Formula; Symmetry; Method; Result
cubic TmAg2In; Fm-3m, No. 225; r²SCAN; "free-carrier plasma energy without interband screening 5.09 eV; lowest plasmon energy ħω_pl 11.99 eV; −Re(ε)/Im(ε) at a wavelength of 633 nm 0.03; solar absorptance of an opaque sample 42 %; T_vis of a 10 nm film 23 %; average interband dielectric loss factor ε″ over the 800–2500 nm band 19"
SrAuGa; P63/mmc; r²SCAN; "free-carrier plasma energy without interband screening 5.54 eV; lowest bare plasma energy over all polarisations 5.02 eV; lowest plasmon energy ħω_pl 3.42 eV; photon-energy span of the clear window above the plasmon 0.06 eV; −Re(ε)/Im(ε) at a wavelength of 633 nm 0.83; solar absorptance of an opaque sample 32 %"
tetragonal Nd2MoC2; P42/mnm, No. 136; r²SCAN; "free-carrier plasma energy without interband screening 2.03 eV; lowest bare plasma energy over all polarisations 1.26 eV; solar absorptance of an opaque sample 49 %; T_vis of a 10 nm film 31 %; average interband dielectric loss factor ε″ over the 800–2500 nm band 32"
Zr2NiSi; Amm2; r²SCAN; "free-carrier plasma energy without interband screening 3.48 eV; lowest bare plasma energy over all polarisations 2.86 eV; lowest plasmon energy ħω_pl 16.87 eV; −Re(ε)/Im(ε) at a wavelength of 633 nm 0.16; solar absorptance of an opaque sample 44 %; T_vis of a 10 nm film 29 %"
monoclinic Ti6CS2; C2/m, No. 12; r²SCAN; "free-carrier plasma energy without interband screening 2.79 eV; lowest bare plasma energy over all polarisations 2.27 eV; lowest plasmon energy ħω_pl 20.87 eV; solar absorptance of an opaque sample 43 %; T_vis of a 10 nm film 24 %; spectral width of the indefinite-permittivity range 0.00 eV"
tetragonal SrPuGe; P4/nmm, No. 129; r²SCAN; "free-carrier plasma energy without interband screening 1.78 eV; lowest bare plasma energy over all polarisations 1.00 eV; lowest plasmon energy ħω_pl 12.41 eV; solar absorptance of an opaque sample 57 %; T_vis of a 10 nm film 31 %; spectral width of the indefinite-permittivity range 0.00 eV"
cubic Mn3Sn; Pm-3n, No. 223; r²SCAN; "free-carrier plasma energy without interband screening 3.46 eV; lowest plasmon energy ħω_pl 16.04 eV; −Re(ε)/Im(ε) at a wavelength of 633 nm 0.20; solar absorptance of an opaque sample 43 %; T_vis of a 10 nm film 27 %; average interband dielectric loss factor ε″ over the 800–2500 nm band 37"
tetragonal CaScRh; P4/nmm, No. 129; r²SCAN; "free-carrier plasma energy without interband screening 2.63 eV; lowest bare plasma energy over all polarisations 2.47 eV; lowest plasmon energy ħω_pl 10.25 eV; −Re(ε)/Im(ε) at a wavelength of 633 nm 0.39; solar absorptance of an opaque sample 45 %; T_vis of a 10 nm film 42 %"